Simulation summary

| Compound | Space group | System | Method | Result |
|---|---|---|---|---|
| NaBa3TaO6 | R-3c | Ti on Ta's site, in the growth that favours it most | r2SCAN with HSE06 band edges | E_form (E_F at midgap) -0.39 eV |
| trigonal Nd2TeS2(10-10) surface | P-3m1, No. 164 | top layer a half-occupied layer of Te, then NdS | r2SCAN+rVV10 | vertical relaxation of surface tellurium (negative towards the centre of the slab) -0.08 Å |
| monoclinic Ca2Zr3O8 | C2/m, No. 12 | interstitial H (H_i) | DD-RSH-CAM | (+1/-1) defect level above the top of the valence band 5.53 eV; (+1/-1) defect level below the bottom of the conduction band 1.48 eV |
| Ca0.65Sr0.35MoO4 | I4_1/a, No. 88 | random alloy | DFT-r2SCAN | mean separation between nearest-neighbor calcium and oxygen atoms 2.48 Å; mean separation between nearest-neighbor strontium and oxygen atoms 2.56 Å |
| monoclinic BaPd2SnBi(0 0 1) surface | P2_1/m, No. 11 | top layer a half-occupied layer of Bi, then Pd | r2SCAN+rVV10 | WF 4.36 eV |
| triclinic Zr2ON2 | P1, No. 1 | Co dopant on a Zr site (Co_Zr), at (0.53, 0.27, 0.33), Wyckoff 1a | r2SCAN with HSE06 band edges | emission linewidth at room temperature for hole capture by the -2 charge state 0.50 eV |
| tetragonal CaPt2Si2(0 0 1) surface | P4/nmm, No. 129 | top layer Si, then 2 Pt | DFT-r2SCAN | WF 4.66 eV |
| trigonal V3TeCl7 | P3m1, No. 156 | - | r2SCAN+U+rVV10 | electrostatic potential step across the monolayer 0.06 eV; single-layer thickness (outermost atoms, center to center) 3.23 Å; interlayer d-spacing of the bulk 6.11 Å; closest interlayer contact distance 3.60 Å |